Simulation summary

* wurtzite MgSe, +0.75% [1-100] uniaxial strain: ωB97X computed Eg 8.0 eV; vs experimental value: unstrained MgSe (zinc blende, F-43m): band gap 4.05 eV (300 K)
* RuPdAl2 (space group Fm-3m): GGA-PBEsol computed Eg 0.0 eV